{"compound": "W segregated to the coincidence interface between Cu(111) and Ru(0001)", "system": "Γ = 1/0.72 atoms/nm², 13:12 interface supercell, twisted by 16.1°, Ru lattice strained -2.7% and -2.7%", "method": "r²SCAN", "remark": "not checked against measurements; an idealized interface, with no sites tried inside the Ru", "segregation energy at the most stable site, relative to a substitutional site in bulk Cu (negative = favorable segregation) [eV]": -1.41}
{"compound": "gaseous ZrOCl", "system": "name: chlorooxozirconium", "method": "binary-encounter-Bethe (BEB) theory on G0W0 levels//ωB97X-D3(BJ)", "remark": "not checked against measurements", "total electron impact ionisation cross-section at 8 eV [Å²]": 0.144, "total electron impact ionisation cross-section at 10 eV [Å²]": 0.509, "total electron impact ionisation cross-section at 12 eV [Å²]": 0.985, "total electron impact ionisation cross-section at 15 eV [Å²]": 2.72, "total electron impact ionisation cross-section at 20 eV [Å²]": 5.12, "total electron impact ionisation cross-section at 30 eV [Å²]": 7.95}
{"compound": "4H-silicon carbide", "system": "gallium atom occupying a silicon lattice site next to a vanadium atom occupying a silicon lattice site, 4H polytype, charge -1, spin 1/2, on the hexagonal site of Si and the quasi-cubic site of Si, about Cs symmetry, nucleus: Si with 4 C at 1.86 to 1.89 Å, 3.1 Å from the atom with the most spin, mean of 4 alike", "method": "DD-PBE0 on HSE06 geometries", "remark": "the isotropic part lacks core polarization", "A_iso(²⁹Si) [MHz]": -29.0, "A_dip(²⁹Si) (A∥ = A_iso + 2A_dip) [MHz]": -1.59}
{"compound": "zircon-type hafnium silicate", "system": "titanium-hydrogen pair (Ti_Hf–H_i), lowest-energy configuration for each charge state", "method": "DD-r2SCAN", "remark": "not checked against measurements", "relaxation volume in charge state 0 [Å^3]": 0.3}
{"compound": "amorphous oxide with a metal composition of In:Ga:Zn = 2:1:2", "system": "In atom (bonded to 6 O; 2.76 Å from the defect) at interstitial H (charge -1; as a hydroxyl; nearest metals In at 2.6 Å, Zn at 2.6 Å, Zn at 2.6 Å, In at 2.7 Å and In at 2.8 Å)", "method": "HSE06 on r2SCAN geometries", "remark": "such values missed their lab check, which had only other elements; a learned potential made the glass; it may ionize in a larger cell; metals trap two of the electrons, and in HSE06 such forms are almost never as stable as charge +1", "C_Q (e²qQ/h) of ¹¹⁵In [MHz]": 211}
{"compound": "Cu(iPr-amd) adsorbed on Al/Cu-terminated η2-CuAl(001) (axes b < c < a)", "system": "iPr-amd: N,N'-diisopropylacetamidinate", "method": "detailed balance with unit sticking on r2SCAN+rVV10//rev-vdW-DF2", "remark": "the same calculation in rev-vdW-DF2 missed its lab check on binding energies", "log10(k_des/s⁻¹) at 200 °C": -29.7, "log10(k_des/s⁻¹) at 300 °C": -21.1, "log10(k_des/s⁻¹) at 400 °C": -15.1}
{"compound": "wurtzite beryllium oxide", "system": "lithium-hydrogen pair (Li_Be–H_i), charge 0, Cs symmetry, local vibrational mode: the only one, mainly a stretch of O-H", "method": "HSE06 at r2SCAN's lattice", "remark": "rough, as the stretch pulls hard on its neighbours", "mode frequency (harmonic) [cm⁻¹]": 3822}
{"compound": "silicon carbodiimide nitride", "space_group": "Aea2", "system": "phosphorus interstitial", "method": "DD-RSH-CAM", "remark": "a lower state may be missing; this method missed its lab check", "transition level ε(+1/0) measured from the VBM [eV]": 3.19, "transition level ε(+1/0) measured down from the CBM [eV]": 4.27, "transition level ε(0/-1) measured from the VBM [eV]": 3.80, "transition level ε(0/-1) measured down from the CBM [eV]": 3.66}
{"compound": "amorphous In-Ga-Zn oxide (In:Ga:Zn = 1:4:1)", "system": "Ga atom (bonded to 5 O; 3.48 Å from the defect) at an O vacancy (charge 0; the missing O was bonded to 1 In, 2 Ga and 1 Zn; nearest metals Ga at 1.5 Å, Zn at 1.7 Å, Ga at 2.3 Å, In at 2.3 Å and Ga at 3.5 Å)", "method": "r²SCAN", "remark": "not checked against measurements; a learned potential made the glass; with the core hole its sign may differ", "initial-state Ga 1s core-level binding energy shift relative to the Ga average in the defect-free film [eV]": -0.24, "initial-state Ga 1s core-level shift (CLS) from the same atom's binding energy in the pristine structure [eV]": 0.04}
{"compound": "SnCl4 precursor or reactant on an unpassivated monoclinic ZrO2(-111) surface", "system": "0.75 intact molecules per nm²", "method": "r2SCAN+rVV10", "min. d(Cl–Zr), adsorbate Cl to surface Zr [Å]": 2.79, "min. d(Sn–O), adsorbate Sn to surface O [Å]": 1.95, "largest Δd(Sn-Cl) on adsorption [Å]": 0.267}
{"compound": "monoclinic HfO2", "space_group": "P21/c", "system": "Y on Hf's site next to Zr on Hf's site, charge +1, spin 1, about C1 symmetry, nucleus: Hf with 7 O at 2.06 to 2.18 Å, 2.17 Å from the atom with the most spin", "method": "HSE", "remark": "the isotropic part lacks core polarization", "¹⁷⁷Hf principal hyperfine coupling constant (smallest in magnitude) [MHz]": -8.16, "intermediate-magnitude principal value of the ¹⁷⁷Hf hyperfine tensor [MHz]": -8.80, "¹⁷⁷Hf HFC principal value Aii (greatest in magnitude) [MHz]": -9.49}
{"compound": "InGaZnO4 (amorphous, quench rate = 3 K/ps)", "system": "Zn atom (bonded to 4 O; 3.72 Å from the defect) at an O vacancy holding one H (charge -1; as H on metal; the missing O was bonded to 1 In, 1 Ga and 1 Zn; nearest metals Ga at 1.6 Å, In at 1.9 Å, Zn at 1.9 Å, Ga at 3.2 Å and In at 3.5 Å)", "method": "r²SCAN", "remark": "such values missed their lab check; a learned potential made the glass; metals trap two of the electrons, and in HSE06 such forms are almost never as stable as charge +1; includes a lasting rearrangement of the glass", "C_Q(⁶⁷Zn) [MHz]": -34.0, "quadrupolar asymmetry": 0.33}
{"compound": "WN", "space_group": "Pm-3m", "system": "Cr migration by the interstitial mechanism", "method": "optB86b-vdW on r2SCAN geometries", "remark": "not checked against measurements", "migration barrier in all three dimensions [eV]": 5.73, "solution energy at the highest saddle point, relative to bulk Cr [eV]": 5.18}
{"compound": "β-gallium oxide", "system": "arsenic atom occupying a gallium lattice site, Ga site in a shell of 4 O, mean radius 1.84 Å, charge states +2 and +1 with net moments of 0 μB and 1 μB respectively", "method": "HISS + one-dimensional multiphonon theory with HSE06 coupling", "remark": "one charge is never the lowest (negative U); from an extrapolated curve; other routes probably dominate; such values missed their lab check badly, and real capture can be far faster", "electron-capture cross section of the +2 charge state at 300 K, direct multiphonon process [cm²]": 2.3e-15}
{"compound": "amorphous In-Zn oxide (In:Zn = 2:1)", "system": "O atom (neighbours In at 2.14 Å (which has 5 O), In at 2.16 Å (5 O), In at 2.30 Å (6 O), In at 2.33 Å (6 O)), defect-free, quenched sample 7, 1 eV broadening, energy scale calibrated to ZnO's measured peak", "method": "LAK with a full core hole on r2SCAN geometries", "remark": "not checked against measurements; a learned potential made the glass", "σ_peak (O K-edge absorption, 1st of 2 peaks) [Mb]": 1.11, "O K-edge XAS intensity at the top of peak 2 of 2 (as a cross section) [Mb]": 0.69}
{"compound": "niobium nitride", "space_group": "P-6m2", "system": "vacancy-mediated migration of rhodium, substitutional on the Nb site, paired with V_Nb", "method": "RPBE on r2SCAN geometries", "remark": "not checked against measurements", "binding energy of the solute–vacancy pair (positive values mean binding) [eV]": 0.92}
{"compound": "gas-phase dissociative ionization e⁻ + W(NMe2) → W + NMe2⁺ (rearranged) + 2 e⁻", "method": "CCSD(T)//ωB97X-D3(BJ)", "remark": "not checked against measurements; includes a large, rough spin-orbit shift; a ground state's spin is unsure", "thermodynamic threshold energy at 0 K [eV]": 9.30}
{"compound": "vitreous Si2N2O", "system": "reaction Si-N + HCl → Si-Cl + H-N of one molecule with one Si-N bond, attack on Si bonded to 4 N, cleaving one typical 1.72 Å bond to N that links 3 Si, at 118° and 128° to that bond", "method": "PBE0-D3(BJ) on r2SCAN+rVV10 geometries", "remark": "a learned potential made the glass; the molecule splits at another bond first; the attacked bond doesn't fully break", "calculated band gap Eg of the simulation cell (Γ point, product) [eV]": 5.09}
{"compound": "an In dangling bond (backed by two P and one O) with added OH near the interface of Al2O3 on In-terminated InP(001)", "system": "0.4 Å into the InP from interface 1, the upper cation-terminated (001) face of InP against Al2O3", "method": "HISS", "remark": "one site in one model; the site was built around H, so may be tight; a lower structure may be missing; the passivant also bonds to other atoms; not checked against measurements", "OH binding energy (positive = bound) vs. the free radical, charge state 0 before and after [eV]": 4.04, "OH binding energy (positive = bound), free-radical reference, Fermi level at the bottom of the InP conduction band [eV]": 4.04}
{"compound": "tetragonal P42/nmc HfO2 with Y and P substituting 3.12% and 3.12% of the cations, respectively", "system": "no applied stress, one SQS realization with cell contents Hf30YPO64", "method": "r2SCAN+rVV10", "unit-cell volume per cation site [Å^3]": 33.15}
{"compound": "added Zn atom in borophosphosilicate glass, 3 B + 2 P per 14 Si", "system": "charge state q = 0, lowest-energy site per supercell, averaged over supercells", "method": "r²SCAN", "remark": "the glass is a bond-switching model", "Bader charge on the Zn atom [e]": 1.41, "N↑ − N↓ [Bohr magnetons]": 0.0}
{"compound": "surface reaction Ir(CH2CHCH)* ⟶ Ir* + CH2CHCH* over mixed Al–Ir-terminated IrAl (110) bearing 5.9 Al(CH3) per nm² of precoverage", "system": "supercell area of 1.02 nm²", "method": "harmonic transition-state theory on rev-vdW-DF2", "remark": "this method missed its lab check on clean surfaces' barriers; the layer rearranges into a higher form than its reference, and a lower one may exist; an adsorbed state may be short-lived; the saddle is mainly another motion than the bond's breaking", "log10 of the rate constant of the forward reaction in s⁻¹ at 200 °C": -7.0, "log10 of the rate constant of the forward reaction in s⁻¹ at 300 °C": -3.4, "log10 of the rate constant of the forward reaction in s⁻¹ at 400 °C": -0.8}
{"compound": "amorphous oxide with a metal composition of In:Ga:Zn = 5:1:3", "system": "In atom (neighbours O at 2.06, 2.09, 2.15 and 2.19 Å; H at 1.84 Å; nearest metal Zn at 3.15 Å; 1.84 Å from the defect) at an O vacancy holding two H (charge 0; as two H on metals; the missing O was bonded to 2 In and 2 Zn; nearest metals In at 2.1 Å, Zn at 2.3 Å, In at 2.4 Å, Zn at 2.6 Å and Zn at 3.7 Å)", "method": "r2SCAN ΔSCF", "remark": "not checked against measurements; a learned potential made the glass", "ΔBE(In 3d) relative to the In mean in the defect-free film [eV]": -0.13}
{"compound": "α-alumina", "space_group": "R-3c", "system": "lanthanum-vacancy pair (La_Al–V_O), charge +1, spin 1/2, about C1 symmetry, nucleus: O with 4 Al at 1.81 to 1.98 Å, 1.81 Å from the atom with the most spin", "method": "r2SCAN on HSE06 geometries", "remark": "in a test radical the isotropic part was over 25% off the all-electron value", "a_iso(¹⁷O) [MHz]": -20.2, "axial component of the ¹⁷O hyperfine tensor, (A∥ − A_iso)/2 [MHz]": -3.73}